Calculated properties

compound; space group; system; method; remark; result
Al₅Mo; R3̄c; Al vacancy, Al 12c site; DFT-r2SCAN; -; "relaxation volume V_rel calculated with a supercell of 192 lattice sites -3.9 Å³; d_min(vacancy–Al) 2.58 angstrom"
Al5W; P6322; interstitial Al; DFT-r2SCAN; "a host atom left its site as it relaxed; may depend on the cell's size; another form has nearly the same energy"; "relaxation volume V_rel calculated with a supercell of 216 lattice sites 22.6 Å³; shortest defect–Al distance 2.36 angstrom"
3C-SiC; F-43m; O on C's site next to interstitial H, in its lowest form at each charge; DFT-r2SCAN; not checked against measurements; "relaxation volume of the defect with charge +1, electron chemical potential at the VBM 4.0 Å³; defect relaxation volume in charge state +1 at E_F = E_CBM 3.5 Å³; min. slope of formation energy vs. (001) biaxial tensile strain across orientational variants of the defect, q = +1, E_F = VBM -142 meV/%; upper bound over defect orientations of the formation energy change per unit tensile biaxial strain in the (001) plane, charge +1, Fermi level at VBM 56 meV/%; lowest slope of formation energy vs. tensile strain among defect orientations, uniaxial stress along [110], charge +1, Fermi level at the valence band maximum -75 meV/%; formation energy change per unit tensile strain under [110] uniaxial stress, highest value over orientations, q = +1, E_F at the valence band maximum 31 meV/%"
Mo₃Si; Pm3̄n; native Mo interstitial, most stable open-site configuration found, dumbbells excluded; DFT-r2SCAN; -; "relaxation volume V_rel calculated with a supercell of 128 lattice sites 25.8 Å³; Bader charge on the interstitial Mo atom -0.29 e"
diamond cubic Si; Fd-3m; interstitial Ca, in the lowest form on its migration path; DFT-r2SCAN; this method missed its lab check; "relaxation volume of the defect with charge +2, electron chemical potential at the VBM 24.6 Å³; defect relaxation volume in charge state +2 at E_F = E_CBM 19.0 Å³"
NiAl; Pm-3m; B migration by the interstitial mechanism, at the highest saddle for diffusion in three dimensions, B next to 4 Ni and 2 Al; DFT-r2SCAN; rough, from a coarse k-mesh; Ω_rel 12.7 Å³
W; Im-3m; Sb on W's site; DFT-PBEsol; this method missed its lab check; "Ω_rel 3.4 Å³; strain derivative of the formation energy under tensile biaxial strain in the (110) plane -79 meV/%; dE_f/dε (uniaxial stress ∥ [100], tensile ε > 0) -30 meV/%"
alpha-quartz SiO₂; P3₂21; H-B pair (Hᵢ–B_{Si}), lowest-energy structure taken separately for each charge; HSEsol; not checked against measurements; "relaxation volume of the defect with charge +1, electron chemical potential at the VBM -14.7 Å³; defect relaxation volume in charge state +1 at E_F = E_CBM 2.0 Å³"
rock-salt MgO; -; native O interstitial, lowest-energy structure taken separately for each charge; DFT-r2SCAN; not checked against measurements; "relaxation volume in charge state 0 13.9 Å³; biaxial strain coefficient of the formation energy, (001) plane, tensile strain positive, charge state q = 0 -201 meV/%; dE_f/dε for uniaxial stress ∥ [110] (ε > 0 in tension, q = 0, min. over orientations) -132 meV/%; strain sensitivity of the defect formation energy under [110] uniaxial tensile stress, signed maximum over orientations (q = 0) -58 meV/%"
cubic Y₂O₃; -; H-Si pair (Hᵢ–Si_{Y}), lowest-energy structure taken separately for each charge; DFT-r2SCAN; not checked against measurements; "relaxation volume in charge state 0 0.9 Å³; biaxial strain coefficient of the formation energy, (001) plane, tensile strain positive, charge state q = 0 -9 meV/%; dE_f/dε for uniaxial stress ∥ [110] (ε > 0 in tension, q = 0, min. over orientations) -29 meV/%; strain sensitivity of the defect formation energy under [110] uniaxial tensile stress, signed maximum over orientations (q = 0) 22 meV/%"
bixbyite In₂O₃; -; O-site As, lowest-energy structure taken separately for each charge; DFT-HSE06; not checked against measurements; "relaxation volume of the defect with charge +1, electron chemical potential at the VBM 18.3 Å³; defect relaxation volume in charge state +1 at E_F = E_CBM 24.3 Å³; min. slope of formation energy vs. (001) biaxial tensile strain across orientational variants of the defect, q = +1, E_F = VBM -305 meV/%; upper bound over defect orientations of the formation energy change per unit tensile biaxial strain in the (001) plane, charge +1, Fermi level at VBM -15 meV/%; lowest slope of formation energy vs. tensile strain among defect orientations, uniaxial stress along [110], charge +1, Fermi level at the valence band maximum -149 meV/%; formation energy change per unit tensile strain under [110] uniaxial stress, highest value over orientations, q = +1, E_F at the valence band maximum 31 meV/%"
Al; Fm3̄m; Hf on Al's site at the intrinsic stacking fault on (111); r2SCAN (VASP); -; relaxation volume Ω_rel in the bulk-like region distant from the fault 7.4 Å³